First-principles data

Within RPA@r2SCAN, PtIrAl2 in I-4m2 is found to have a formation enthalpy of -0.77 eV/atom.
B3N2P in I-4m2 (-2.4% uniaxial strain along [110]) was studied in PBEsol+D3(BJ), where its calculated minimum direct band gap equals 1.431 eV.
Within optB88-vdW, Li2TlGaTe4 in I-4 (remark: doubtful: it includes the strain energy of another functional's geometry) is found to have a formation enthalpy of -0.54 eV/atom.
Within DFT (PBEsol), MgAu2Al in Cm is found to have a formation enthalpy of -0.47 eV/atom.
Ga2GeS in I-42d was studied in DFT (r2SCAN) (remark: without LO-TO splitting), where its highest optical phonon frequency at Γ equals 299 1/cm.
Cu2InBSe4 in I-4 was studied in r2SCAN+SOC, where its formation enthalpy equals -0.34 eV/atom.
Hf3NbCN3 in Pmm2 was studied in DFT (PBEsol), where its volume per atom equals 11.4 Å^3/atom.
CdZn3Se2Te2 in Cm (+1.2% biaxial strain in the (001) plane) was studied in hybrid DFT (HSE06), where its volume per atom equals 27.8 Å^3/atom.
Within MACE-MPA-0 (machine-learned potential), MgGaAsO in Pca21 is found to have a lowest zone-center optical phonon frequency (negative if imaginary) of 65.16 1/cm.
Zn3S2Te in P3m1 was studied in r2SCAN-L, where its formation enthalpy equals -0.74 eV/atom.
NbAs in I41md (+2.4% biaxial strain in the (100) plane) was studied in DFT (PBEsol), where its lowest zone-center optical phonon frequency (negative if imaginary) equals 142.8 1/cm.
BeCuAgGeSe4 in I-4 was studied in DFT (r2SCAN), where its formation enthalpy equals -0.38 eV/atom.